## Ni2Pd4Cu3In3 (space group P-1), (20-1) surface, no spin
r2SCAN results
workfunction: 4.64 eV